Calculated properties

| compound | space group | case | method | remark | surface energy σ [J/m^2] |
|---|---|---|---|---|---|
| (0001)-oriented Pd3Pt3Mo surface | P63/m | 9.0 Å film | EAM (force field) | - | 1.86 |
| TiCo2Sn | P4/mmm | (110) surface, 8.7 Å film | PET-OMat-S (machine-learned potential) | - | 1.03 |
| (100)-oriented beta-Cu4Ti surface | - | 8.9 Å film | HISS | doubtful: it includes the strain energy of another functional's geometry | 1.88 |
| (10-10)-oriented Fr3OI surface | P63/mmc | 14.1 Å film | PBEsol | - | 0.08 |
| (100)-oriented RbCs2I3 surface | Immm | 5.3 Å film | HSE12s | doubtful: it includes the strain energy of another functional's geometry | 0.13 |
| (001)-oriented Y2GeAs surface | Cmcm | 7.9 Å film | LDA | doubtful: it includes the strain energy of another functional's geometry | 1.42 |
| Rb2PdCl3I | Amm2 | (110) surface, 4.1 Å film | PET-OMat-S (machine-learned potential) | - | 0.10 |
| (001)-oriented Hf5C4N surface | I4/m | 6.9 Å film | PET-OMat-S (machine-learned potential) | - | 1.66 |
| (100)-oriented PdTa surface | P4/nmm | 9.8 Å film | PBEsol | - | 2.78 |
| (110)-oriented RuTa4 surface | I4/m | 15.3 Å film | PET-OMAD-S (machine-learned potential) | - | 3.14 |
| (001)-oriented Zn2IrMg2 surface | C2/c | 6.6 Å film | BLYP | doubtful: it includes the strain energy of another functional's geometry | 1.02 |
| (11-20)-oriented YbCsS2 surface | R-3m | 4.0 Å film | HSE06 | - | 0.33 |